DFT results

Al$_3$Ga$_3$P$_2$Sb$_4$ (space group P3m1, No. 156), -1.5% uniaxial strain parallel to [11$\bar{2}$0] by PET-OMat-S (machine-learned potential) (remark: without LO-TO splitting) -> highest phonon wavenumber at q = 0 (without LO–TO splitting) 405 cm^-1
ordered Ga$_{0.25}$Al$_{0.75}$P$_{0.75}$Sb$_{0.25}$ (space group Amm2, No. 38) by GFN1-xTB (tight binding) -> atomic volume 22 Å³/atom